At the LDA level, Ag2CaS2 [P-3m1] shows a reciprocal of the direction-averaged inverse hole effective mass of 0.333 m_0, a polycrystalline shear modulus in the Voigt-Reuss-Hill approximation of 32.08 GPa, a Hill-averaged Young's modulus of 84.63 GPa, a C11 of 124.1 GPa and a C12 of 61.07 GPa.

According to LAK, Na2RbAsCl6 [R-3] (remark: doubtful) has a reciprocal of the direction-averaged inverse hole effective mass of 6.632 m_0.

At the rev-vdW-DF2 level, ordered In0.25Ga0.75Te0.5S0.5 [Pm] (remark: doubtful: the gap is so narrow that the bands may be inverted) shows a reciprocal of the direction-averaged inverse hole effective mass of 0.426 m_0.

At the HSE06 level, ordered Sc0.25In0.25Al0.5N [C2/m] (remark: doubtful) shows a reciprocal of the direction-averaged inverse hole effective mass of 0.706 m_0.

At the r2SCAN level, a two-dimensional crystal of ordered InSe0.25S0.75 shows a reciprocal of the direction-averaged inverse hole effective mass of 4.008 m_0.

According to r²SCAN+D3(BJ), B2TeSeS2 [P-1] has a reciprocal of the direction-averaged inverse hole effective mass of 0.669 m_0.

According to r2SCAN, Fe2SrO6 [P-31m] (remark: not the ground state) has a reciprocal of the direction-averaged inverse hole effective mass of 1.478 m_0, a polycrystalline shear modulus in the Voigt-Reuss-Hill approximation of 49.90 GPa, a Hill-averaged Young's modulus of 130.8 GPa, a C11 of 225.9 GPa, a C12 of 97.71 GPa and a C13 of 72.26 GPa.

According to PBEsol+D3(BJ), SrLaAuSTe2 [Cmcm] has a reciprocal of the direction-averaged inverse hole effective mass of 0.285 m_0.

At the r²SCAN+D3(BJ)+SOC level, MgI2 [P3m1] shows a reciprocal of the direction-averaged inverse hole effective mass of 0.618 m_0.

At the PBEsol level, Al2B2P3Sb [R3m] shows a reciprocal of the direction-averaged inverse hole effective mass of 0.304 m_0, a polycrystalline shear modulus in the Voigt-Reuss-Hill approximation of 60.01 GPa, a Hill-averaged Young's modulus of 149.8 GPa, a C11 of 181.1 GPa and a C12 of 51.89 GPa.

At the HSE06 level, ordered SrPb2Te1.5Se1.5 [C2/m] shows a reciprocal of the direction-averaged inverse hole effective mass of 0.226 m_0 and an E_mix (ref. SrPb2Te3 and SrPb2Se3, both Immm) of 18.31 meV atom⁻¹.

According to r²SCAN+D3(BJ), a two-dimensional crystal of Sc2S3 [P-3m1] (layer count 2) has a reciprocal of the direction-averaged inverse hole effective mass of 1.123 m_0.

According to HSE12s, BaLi2SiSTeSe2 [Cm] has a reciprocal of the direction-averaged inverse hole effective mass of 0.653 m_0.

According to r2SCAN, BiCdRbBrCl5 [P1] (remark: doubtful) has a reciprocal of the direction-averaged inverse hole effective mass of 6.182 m_0.

According to r2SCAN, Zn3Se2Te [I-4m2] has a reciprocal of the direction-averaged inverse hole effective mass of 0.263 m_0.

At the OFR2 level, AuAgCs2Cl2F4 [Fmmm] shows a reciprocal of the direction-averaged inverse hole effective mass of 0.501 m_0.